{"compound": "Ga₂Se₅", "space_group": "C2/m", "method": "r²SCAN+rVV10", "second-order elastic constant C11 [GPa]": 30.1, "second-order elastic constant C12 [GPa]": 8.2, "second-order elastic constant C13 [GPa]": 9.8, "second-order elastic constant C22 [GPa]": 101, "second-order elastic constant C23 [GPa]": 18.0, "second-order elastic constant C33 [GPa]": 40.5}
{"compound": "Ag₄In₅Ga₂", "space_group": "P1̄", "method": "DFT-r2SCAN", "second-order elastic constant C44 [GPa]": 12.8, "second-order elastic constant C55 [GPa]": 6.2, "second-order elastic constant C66 [GPa]": 12.6, "second-order elastic constant C14 [GPa]": -3.7, "second-order elastic constant C15 [GPa]": -1.4, "second-order elastic constant C16 [GPa]": 0.0}
{"compound": "Tl3BO3", "space_group": "P63/m", "method": "DFT-r2SCAN", "second-order elastic constant C11 [GPa]": 49.6, "second-order elastic constant C12 [GPa]": 10.0, "second-order elastic constant C13 [GPa]": 19.9, "second-order elastic constant C33 [GPa]": 33.8, "second-order elastic constant C44 [GPa]": 10.2}
{"compound": "schreibersite (Fe₂NiP)", "method": "DFT-r2SCAN", "second-order elastic constant C16 [GPa]": 8.8}
{"compound": "ScIr2Si", "space_group": "Cmcm", "method": "DFT-r2SCAN", "second-order elastic constant C44 [GPa]": 69.7, "second-order elastic constant C55 [GPa]": 113, "second-order elastic constant C66 [GPa]": 111}
{"compound": "Sr₂N₂S", "space_group": "C2/c", "method": "DFT-r2SCAN", "second-order elastic constant C11 [GPa]": 92.1, "second-order elastic constant C12 [GPa]": 41.4, "second-order elastic constant C13 [GPa]": 37.0, "second-order elastic constant C22 [GPa]": 86.4, "second-order elastic constant C23 [GPa]": 29.2, "second-order elastic constant C33 [GPa]": 100}
{"compound": "C₂₄H₂₃BrO₃", "space_group": "P1", "method": "r²SCAN+rVV10", "second-order elastic constant C45 [GPa]": -2.5, "second-order elastic constant C46 [GPa]": -1.0, "second-order elastic constant C56 [GPa]": 0.7}
{"compound": "Sr₅OS₄", "space_group": "I4", "method": "r²SCAN+rVV10", "second-order elastic constant C16 [GPa]": -9.5}
{"compound": "TlHgAsS3", "space_group": "Cmce", "method": "r²SCAN+rVV10", "second-order elastic constant C11 [GPa]": 40.1, "second-order elastic constant C12 [GPa]": 27.0, "second-order elastic constant C13 [GPa]": 18.2, "second-order elastic constant C22 [GPa]": 42.1, "second-order elastic constant C23 [GPa]": 23.0, "second-order elastic constant C33 [GPa]": 39.8}
{"compound": "TiIrSn", "space_group": "Cm", "method": "DFT-r2SCAN", "second-order elastic constant C11 [GPa]": 283, "second-order elastic constant C12 [GPa]": 116, "second-order elastic constant C13 [GPa]": 114, "second-order elastic constant C22 [GPa]": 286, "second-order elastic constant C23 [GPa]": 88.0, "second-order elastic constant C33 [GPa]": 220}
{"compound": "NiMoF₆", "space_group": "R3̄", "method": "r²SCAN+U", "second-order elastic constant C15 [GPa]": 1.6}
{"compound": "C₁₀H₂₀N₂O₆", "space_group": "P2₁/c", "method": "r²SCAN+rVV10", "second-order elastic constant C11 [GPa]": 15.7, "second-order elastic constant C12 [GPa]": 11.1, "second-order elastic constant C13 [GPa]": 9.3, "second-order elastic constant C22 [GPa]": 19.5, "second-order elastic constant C23 [GPa]": 6.0, "second-order elastic constant C33 [GPa]": 24.1}